[r²SCAN+rVV10] wurtzite Zn0.67Mg0.33O with Na on 8.33% of the cation sites and compensating vacancies on 4.17% of the O sites, stress-free, one quasi-random Zn28Mg16Na4O46 cell: mean BEC of Zn perpendicular to c = 1.96 e, mean Born dynamical charge of Zn along [0001] or [001] (c axis) = 2.04 e, mean BEC of Mg perpendicular to c = 1.86 e, mean Born dynamical charge of Mg along [0001] or [001] (c axis) = 1.91 e, mean BEC of Na perpendicular to c = 1.04 e, mean Born dynamical charge of Na along [0001] or [001] (c axis) = 1.06 e